DFT results

ReSTe (#8) was studied in r2SCAN+rVV10, where its ⟨d⟩ from the Re site to its 6 NNs equals 2.558 Å. HgBe$_4$SSe$_4$ (#160) was studied in r²SCAN, where its formation enthalpy equals -0.75 eV per atom. Dy$_2$CuO$_4$ (#139) was studied in GGA-PBEsol, where its DOS within ~0.2 eV of E$_F$ equals 2.187 states/eV per atom, its spin polarization ratio near the Fermi energy equals -96.33 % and its maximum local spin moment equals 4.870 μ_B. Within r2SCAN+rVV10, KAlO2 (Pbca) (-0.8% biaxial strain in the (001) plane) is found to have a strain energy of 0.605 meV per atom and an average in-plane stress (tensile positive) of -0.867 GPa.